PBEsol predicts that Ta$_{2}$W$_{2}$CN$_{3}$ (Pmm2) has an electronic DOS in a window of about ±0.2 eV centered on the Fermi energy of 0.305 states/eV per atom, an isotropic shear modulus μ (Hill approximation) of 228.2 GPa, an E$_{Hill}$ of 569.6 GPa, a Poisson's ratio (Voigt–Reuss–Hill average) of 0.248, a polycrystalline P-wave velocity of 6.589 km/s and a transverse wave speed c$_{T}$ in a polycrystalline solid of 3.815 km/s.